Computed values

Within r²SCAN, the (101) surface of Zr4Ag (space group I4/m) (7.1 Å film) is found to have an electronic density of states near the Fermi level (within about 0.2 eV) of 1.123 states/eV per atom.
Within EV93, RhNiCuGa (space group F4̄3m, No. 216) is found to have an electronic density of states near the Fermi level (within about 0.2 eV) of 0.360 states/eV per atom and a mean carrier speed at the Fermi energy of 4.896 10⁵ m/s.
Within HISS, Nb₄V₂C₃ (space group P31m, No. 157) is found to have an electronic density of states near the Fermi level (within about 0.2 eV) of 0.274 states/eV per atom.
The (100) surface of V7Co (space group I4/mmm) (6.2 Å film) was studied in GGA-PBEsol, where its electronic density of states near the Fermi level (within about 0.2 eV) equals 1.352 states/eV per atom.
Within LDA, IrGa2 (space group P-62m) is found to have an electronic density of states near the Fermi level (within about 0.2 eV) of 0.342 states/eV per atom.
The (110) surface plane of MgY₅Sc₄ (space group P4/mmm, No. 123) (thickness t = 7.3 Å) was studied in HISS, where its electronic density of states near the Fermi level (within about 0.2 eV) equals 1.483 states/eV per atom.
Within HSE, the (001) surface of AgSn4Sb5 (space group I4/mmm) (15.0 Å film) is found to have an electronic density of states near the Fermi level (within about 0.2 eV) of 0.364 states/eV per atom.
The (110) surface of Nb8In (space group I4/mmm) (13.9 Å film) was studied in optB88-vdW, where its electronic density of states near the Fermi level (within about 0.2 eV) equals 1.182 states/eV per atom.
The (110) surface of AuAgIn (space group I4mm) (6.7 Å film) was studied in HISS (remark: doubtful), where its electronic density of states near the Fermi level (within about 0.2 eV) equals 0.334 states/eV per atom.
Within r²SCAN, Co5Ga4Al (space group P4/mmm) is found to have an electronic density of states near the Fermi level (within about 0.2 eV) of 0.544 states/eV per atom.
Within r²SCAN, the (010) surface plane of WMo₂Ge₆ (space group Immm, No. 71) (thickness t = 16.4 Å) is found to have an electronic density of states near the Fermi level (within about 0.2 eV) of 0.416 states/eV per atom.
The (110) surface of Y4RuPt3 (space group P4/mmm) (12.1 Å film) was studied in r²SCAN, where its electronic density of states near the Fermi level (within about 0.2 eV) equals 0.592 states/eV per atom.
Within GGA-PBEsol, the (100) surface plane of Pt₅Zn₂Al (space group Pbam, No. 55) (thickness t = 13.5 Å) is found to have an electronic density of states near the Fermi level (within about 0.2 eV) of 0.491 states/eV per atom.
The (001) surface plane of rutile vanadium dioxide (thickness t = 5.6 Å) was studied in r²SCAN, where its electronic density of states near the Fermi level (within about 0.2 eV) equals 0.360 states/eV per atom, its spin polarization near E_F equals 100 % and its largest local magnetic moment (spin contribution) equals 1.085 Bohr magnetons.
V₂Pd₃ (space group Cmcm, No. 63) was studied in r2SCAN+rVV10, where its electronic density of states near the Fermi level (within about 0.2 eV) equals 1.241 states/eV per atom.
Within GAM, AgCu (space group P2₁/m, No. 11) is found to have an electronic density of states near the Fermi level (within about 0.2 eV) of 0.265 states/eV per atom.